LDA gives Ge-substituted Pca2₁ Hf0.75Zr0.25O2, 6.25% of cation sites (stress-free, one quasi-random Hf23Zr7Ge2O64 cell, uniform polarization reversal with oxygen crossing the cation planes, through Pbcm) (remark: the same calculation in r2SCAN+rVV10 missed its lab check; real films switch at far lower fields) an intrinsic coercive field from the path's steepest slope (forward) of 18.2 MV/cm and an intrinsic coercive field from the path's steepest slope (backward) of 18.3 MV/cm.

RPBE//r2SCAN+rVV10 gives the reaction NH3(g) + C2H5* → NH2* + C2H6(g) (exchange with a surface group; the molecule's H atom bonds to the surface group's C atom, and the rest of the molecule stays on the surface) at a surface Ga atom on otherwise clean GaN(10-10) (a neighbouring N bears H, 1.32 nm² cell) (remark: not checked against measurements) an adsorption energy before reaction (negative if bound) of -1.00 eV, a reaction energy (from the separated reactants to the separated products) of -0.62 eV and a reaction energy (from the separated reactants to the adsorbed products, before desorption) of 0.15 eV.